Simulation summary

Task: estimate the transition-state theory on HSE06-D3(BJ)//r2SCAN+rVV10 result for the reaction N-H* + MoCl5 → N-MoCl4* + HCl at a full inhibitor layer of butylamine (bound by BuNH2 → C4H11N*; 1.7 per nm²), less one molecule per cell, on amorphous Si3N4 with 4.3 NH2 and 4.3 NH per nm² (1.16 nm² cell, gas at 10 Pa) (remark: not checked against measurements; an unconfirmed saddle; its edge-sharing tetrahedra may be unusually reactive; one patch of a glass that a learned potential made; the slab has a lower form; with estimated vibrations).
Answer: Arrhenius E$_a$ of the reaction from the adsorbed state at 400 °C 0.28 eV, log10 of the rate constant from the adsorbed state in s⁻¹ at 400 °C 11.1 and base-10 logarithm of the reactive sticking coefficient, 400 °C 0.0

Task: estimate the rev-vdW-DF2 result for the reaction AlH(CH3)2* → AlH(CH3)* + CH3* on Al/Ni-terminated NiAl(110) precovered with 8.5 CO per nm² (surface cell area 0.94 nm²) (remark: this method missed its lab check on clean surfaces' barriers; the layer rearranges into a higher form than its reference, and a lower one may exist).
Answer: E$_{TS}$ − E(separately adsorbed products) 0.27 eV

Q: What does RPBE//rev-vdW-DF2 give for the reaction CH2CHC(C)O* + O* → CHCHC(C)O* + OH* on Ru(10-15) (remark: not checked against measurements)?
A: The reaction energy for separately adsorbed reactants and products is 0.68 eV.

Q: What does a mean-field microkinetic model on RPBE//rev-vdW-DF2 (worse than guessing on published processes) give for RhAl deposition on RhAl(110) (Al/Rh termination) by two-step thermal ALD with Rh(CH$_2$CHCH$_2$)$_3$ dosed before AlH$_3$(N(CH$_3$)$_3$) (doses: 10 Pa for 2 s then 100 Pa for 10 s, with 5 s purges) (remark: this model missed its lab check; the model has no sink for the precursor's carbon, so any that stays limits growth; the cycles deposit an excess of the co-reactant's metal; the co-reactant alone keeps depositing its own metal)?
A: The net Al atom uptake per ALD cycle at 200 °C is 19000 atoms/nm², the net Rh atom uptake per ALD cycle at 200 °C is 0.00 atoms/nm², the net Al atom uptake per ALD cycle at 300 °C is 1.4e+06 atoms/nm² and the net Rh atom uptake per ALD cycle at 300 °C is 0.00 atoms/nm².

Q: What does r2SCAN with semicore states give for an In atom (bonded to 5 O at 2.04 to 2.18 Å) in amorphous In-Zn oxide (In:Zn = 2:1) (defect-free, quenched sample 1) (remark: such values missed their lab check, which had only other elements; a learned potential made the glass)?
A: The QCC C_Q for In-115 is 303 MHz.

Q: What does scalar-relativistic ωB97M-V give for a free pair of neutral oxygen and titanium atoms (lowest state found, impact parameter b = 0, vs. E$_{cm}$) (remark: not checked against measurements)?
A: The turning-point distance for a collision energy of 1 eV is 1.203 Å, the turning-point distance for a collision energy of 3 eV is 1.166 Å, the turning-point distance for a collision energy of 10 eV is 1.072 Å, the turning-point distance for a collision energy of 30 eV is 0.924 Å, the turning-point distance for a collision energy of 100 eV is 0.732 Å and the turning-point distance for a collision energy of 300 eV is 0.557 Å.

Q: What does r2SCAN meta-GGA give for Ce-substituted Pca2₁ Hf$_{0.5}$Zr$_{0.5}$O$_2$, 6.25% of cation sites ((111) film, +2% biaxial strain, one Hf$_{15}$Zr$_{15}$Ce$_2$O$_{64}$ SQS) (remark: not checked against measurements)?
A: The tr(ε^S)/3 (static, relative) is 27.9, the κ along the surface normal of the film (static, fixed strain) is 26.4, the mean high-frequency relative permittivity is 5.00, the ε$_a$ at fixed strain (static, long axis) is 22.7, the clamped static relative permittivity along b is 30.4 and the static dielectric tensor component ε$_{33}$ at fixed strain, with 3 along the polar axis c is 30.5.

Q: What does transition-state theory with Eckart tunneling on PW6B95-D3(BJ)//ωB97X-D3(BJ) give for the gas-phase reaction HfCp2Cl2 + SiH3NHSiH3 → Hf(N(SiH3)2)CpCl2 + CpH (second reactant: a molecular model of an imide bridge; surface modeled: silicon nitride) (remark: not checked against measurements)?
A: The log10(k$_∞$/cm³ molecule⁻¹ s⁻¹) at 100 °C is -33.4, the log10(k$_∞$/cm³ molecule⁻¹ s⁻¹) at 200 °C is -29.9, the log10(k$_∞$/cm³ molecule⁻¹ s⁻¹) at 300 °C is -27.5 and the log10(k$_∞$/cm³ molecule⁻¹ s⁻¹) at 400 °C is -25.8.

Task: estimate the ωB97X-D3(BJ) result for the gas-phase silylation reaction Ta(N(CH$_3$)$_2$)5 + SiH$_4$ → Ta(N(CH$_3$)$_2$)4(SiH$_3$) + HN(CH$_3$)$_2$.
Answer: entropy change of the reaction at 298 K and 1 bar 46.0 J/(mol K) and ΔZPE of reaction 10.2 kJ/mol

Task: estimate the LAK on r2SCAN geometries result for an O atom (bonded to 2 In and 2 Ga; 3.98 Å from the defect) at interstitial H (charge -1; as a hydroxyl; nearest metals Ga at 2.4 Å, Zn at 2.6 Å, In at 2.8 Å, Ga at 3.1 Å and Zn at 3.3 Å) in amorphous-phase InGaZnO$_4$ (remark: such values missed their lab check; a learned potential made the glass; metals trap two of the electrons, and in HSE06 such forms are almost never as stable as charge +1; includes a lasting rearrangement of the glass).
Answer: ¹⁷O quadrupole coupling constant (C_Q) -1.62 MHz

Task: estimate the r2SCAN+rVV10 result for EtSH adsorbed on bare AlN(10-10) (coverage 1.08 per nm², intact) (remark: at best metastable, as a reacted form is lower in r2SCAN+rVV10).
Answer: net charge of the adsorbed species by Bader partitioning -0.03 e and adsorbate-induced shift of the vacuum level -0.89 eV

Task: estimate the ωB97X-D3(BJ) result for gaseous TaCl5(thf)⁻ (doublet, anion of: pentachloro(tetrahydrofuran)tantalum).
Answer: ZPE 3.425 eV

Q: What does LAK on r2SCAN geometries give for a Ga atom (bonded to 4 O at 1.78 to 1.88 Å) in amorphous phase of In-Ga-Zn-O with 1:3:6 cation stoichiometry (pristine, quenched model 2) (remark: such values missed their lab check; a learned potential made the glass)?
A: The gallium-71 quadrupolar coupling C_Q is -19.4 MHz.

Q: What does LDA on r2SCAN+rVV10 geometries give for a slab model of the orthorhombic Pca21 ZrO$_2$ (001) surface (free-standing, 2 cation layers) (spontaneous polarization along c, positive termination takes up 1 OH⁻ and negative termination 1 H⁺, both per 27 Å²) (remark: not checked against measurements; it may have no barrier to the lower form; rough, as the bare film leaves this phase; only metastable)?
A: The E$_{ads}$ per charge pair put on the faces of the bare film by taking up H$_2$O (negative if favourable) is -1.339 eV.

Q: What does rev-vdW-DF2 give for S on Mo's site in free-standing monolayer MoS2 (2H) under 2% biaxial compression (remark: such values missed their lab check)?
A: The (-1/-2) thermodynamic transition level above the valence band edge is 2.33 eV, the (-1/-2) thermodynamic transition level below the conduction band edge is -0.52 eV and the (-1/-2) charge transition level relative to the vacuum level is -3.74 eV.

Q: What does PBEsol on r2SCAN+rVV10 geometries give for FE HfO$_2$(111) (Pca2_1) between (111)-oriented copper plates with no voltage across them (6 cation layers, mismatch taken up by straining the fcc Cu, abrupt interfaces, no domain walls, P = 0 taken at cubic fluorite) (remark: the same calculation in r2SCAN+rVV10 missed its lab check; the electrode is strained by up to 6.2%; an electrode reconstructed; includes any change in the interface's bonding)?
A: The change in the interfacial barrier E$_C$ − E$_F$ on ferroelectric switching (P away from minus toward the electrode) is 0.16 eV.

Q: What does HSE06-D3(BJ)//r2SCAN+rVV10 give for the reaction Al(NH3)2* + 3 F* → AlF3(NH3)2(g) at the added Al atom (originally bonded to 5 F) on α-AlF3(01-12) with one added AlF3 unit (1.92 nm² cell) (remark: not checked against measurements; a state may be metastable)?
A: The ΔE$_{des}$ of the etch product is 3.32 eV.

Task: estimate the LAK on r2SCAN geometries result for an O atom (bonded to 1 In, 1 Ga and 1 Zn; 2.65 Å from the defect) at an O vacancy holding two H (charge +2; as one H on metal and a hydroxyl; the missing O was bonded to 2 In and 2 Zn; nearest metals Zn at 1.9 Å, In at 2.2 Å, In at 2.2 Å, Zn at 2.6 Å and Zn at 3.5 Å) in amorphous In-Ga-Zn oxide (In:Ga:Zn = 2:1:1) (remark: such values missed their lab check; a learned potential made the glass).
Answer: ¹⁷O quadrupole coupling constant (C_Q) 4.28 MHz

Task: estimate the LAK on r2SCAN geometries result for an O atom (bonded to 3 In and 1 Zn at 2.05 to 2.18 Å) in amorphous In-Ga-Zn oxide (In:Ga:Zn = 2:2:1) (defect-free, quenched sample 8) (remark: such values missed their lab check; a learned potential made the glass).
Answer: ¹⁷O quadrupole coupling constant (C_Q) -2.08 MHz

Q: What does rev-vdW-DF2 give for the reaction ring-C5* → CCCCC* on Ir(111) (ring-C5: a ring of bare carbon atoms) (remark: this method missed its lab check)?
A: The forward activation barrier from the adsorbed reactant is 0.20 eV.

Task: estimate the r2SCAN+rVV10 result for P42/nmc tetragonal Hf$_{0.5}$Zr$_{0.5}$O$_2$, Be on 3.12% of cation sites, compensating O vacancies on 1.56% of O sites (epitaxially strained to the (001) plane of the polar phase at 0% biaxial strain, in its own lowest-energy orientation, single Zr$_{16}$Hf$_{15}$BeO$_{63}$ SQS) (remark: the tetragonal cell is distorted, and is tetragonal only on average).
Answer: effective coordination number of Be 3.9, average bond length l$_{av}$ of Be 1.663 Å, effective coordination number of Hf 6.4, average bond length l$_{av}$ of Hf 2.122 Å, effective coordination number of Zr 6.4 and average bond length l$_{av}$ of Zr 2.141 Å

Task: estimate the r2SCAN+rVV10 result for wz-Al$_{0.67}$Sc$_{0.33}$N with a cation-site Y concentration of 16.7% ((0001) film, -1% biaxial strain, one Al$_{24}$Sc$_{16}$Y$_8$N$_{48}$ SQS).
Answer: effective coordination number of Al 3.9, average bond length l$_{av}$ of Al 1.914 Å, effective coordination number of Sc 4.0, average bond length l$_{av}$ of Sc 2.092 Å, effective coordination number of Y 4.1 and average bond length l$_{av}$ of Y 2.223 Å

Task: estimate the r2SCAN on r2SCAN+rVV10 geometries result for an In atom (in CH3In; bonded to C, and to 4 W of the surface) of reacted InMe3 (split into CH3In (on W) and 2 × CH3 (on W)) on bare W(110) slab (coverage 0.88 × 10¹⁴ cm⁻²) (remark: other products may be lower).
Answer: ground-state Bader charge of In 0.41 e, q$_{Bader}$(In) with the core hole (hole charge included) 0.23 e and extra electrons in the adsorbate's Bader volumes with the core hole relative to the ground state (overestimate of charge transfer) 1.14

Task: estimate the LAK + Boltzmann transport with a constant relaxation time result for LiCu2Sn (P63/mmc) (r2SCAN structure) (remark: the same calculation in r2SCAN missed its lab check on Hall coefficients for a constant mean free path).
Answer: ordinary Hall coefficient R$_0$ at 295 K in a weak field parallel to a (negative for electron-like carriers) 1.56 ×10⁻¹⁰ m³/C, ordinary weak-field Hall coefficient at 295 K with the field along the c axis (negative for electron-like carriers) 4.36 ×10⁻¹⁰ m³/C and directionally averaged low-field Hall coefficient R$_0$ at T = 295 K 2.49 ×10⁻¹⁰ m³/C

Task: estimate the RPBE result for O diffusion along the Σ13 (431)[-111] symmetric tilt grain boundary in bcc Mo (remark: the same calculation in r2SCAN missed its lab check).
Answer: activation energy for diffusion along [-111] (including any defect formation energy) 0.72 eV and activation energy for diffusion along [2-57] (including any defect formation energy) 1.26 eV

Task: estimate the a collision-limit estimate on ωB97M(2)//PBE0-D3(BJ) result for the gas-phase reaction AlCl3(NMe3) → AlCl3 + NMe3 (remark: not checked against measurements).
Answer: upper-bound log10 k(p→∞) at 200 °C, with k in s⁻¹ -1.6, upper-bound log10 k(p→∞) at 300 °C, with k in s⁻¹ 2.0 and upper-bound log10 k(p→∞) at 400 °C, with k in s⁻¹ 4.5

Q: What does r2SCAN meta-GGA give for polar orthorhombic (Pca21) ZrO2 with Ga on 6.25% of the cation sites and F on 3.12% of the anion sites (stress-free, one quasi-random Zr30Ga2O62F2 cell, lowest unconstrained path found for polarization reversal in 32 formula units) (remark: not checked against measurements; its saddle is one of uniform reversal)?
A: The ferroelectric switching barrier is 31.6 meV per formula unit.

Task: estimate the r2SCAN meta-GGA result for an O atom (neighbours Ga at 1.85 Å (which has 3 O), Ga at 1.86 Å (4 O), Zn at 1.90 Å (4 O); 2.89 Å from the defect) at an O vacancy (charge +1; the missing O was bonded to 2 Ga and 1 Zn; nearest metals Ga at 1.6 Å, Zn at 2.0 Å, Ga at 2.5 Å, Zn at 2.9 Å and Ga at 3.1 Å) in amorphous Ga-Zn oxide (Ga:Zn = 2:1) (remark: not checked against measurements; a learned potential made the glass; this form is never the stable one in HSE06).
Answer: Fermi contact coupling A$_{iso}$ of ¹⁷O -43.3 MHz, principal value of A(¹⁷O) with the smallest magnitude -34.1 MHz, ¹⁷O hyperfine tensor eigenvalue of second-largest magnitude -34.5 MHz and largest-magnitude principal component of the oxygen-17 hyperfine interaction -61.4 MHz

Q: What does PBEsol ΔSCF on r2SCAN+rVV10 geometries give for a surface Ga atom (bonded to 4 N; 1.9 Å below the surface's top heavy atom; one of 12 alike) of GaN(0001) with NH$_2$ (θ = 3/4) and NH$_3$ (θ = 1/4) coadsorbed on separate top-layer Ga atoms (remark: its lab check passed, but had no case like this; the slab has an unscreened polarization field; the slab's own field lowers the top's lines by roughly 0.2 eV against the substrate's)?
A: The gallium 2p3/2 core-electron binding energy shift (ΔCEBE) from the same level in the substrate is -0.07 eV.

Q: What does rev-vdW-DF2 give for an ordered monolayer of the carboxylic acid C5H10O2 (R-COOH → RCOO* + ½ H2, R = butyl) on adsorbate-free Ta(110) surface (5.21 molecules per square nanometre, with 2 in the computational cell) (remark: this kind of calculation missed its lab check; such tilts were far too large; a carboxylate has bent over, and binds through its carbon too)?
A: The mean chain tilt from the substrate normal is 30.5 degrees.

Task: estimate the ωB97M-V/C-PCM//B3LYP-D4 result for the aqueous cleavage of the Si-O bond of Si(OH)3-OAl(OH)3⁻ (a cluster model of a silicate of Al) by water (helped by H3PO4) (3 further explicit waters, etchant at 1 mol/L, associative path) (remark: this method missed its lab check; the metal has fewer neighbors than in many solids, so may react far more easily than its film; the metal may hold too few waters; forms with a further bridge, which can be much lower, were left out).
Answer: Δ‡G at 25 °C (greatest increase from the reactants or any preceding local minimum) 69.1 kJ/mol and log10 of the per-bond transition state theory rate in s⁻¹ at 25 °C in 1 M etchant 0.7

Task: estimate the vdW-DF2 result for InMe3 on the adsorbate-free Pt(111) surface (coverage 0.94 per nm², reacted: split into InCH3 (on Pt) and 2 × CH3 (on Pt), 2 In-C bonds opened).
Answer: length of the shortest adsorbate-to-surface In-Pt bond 2.71 Å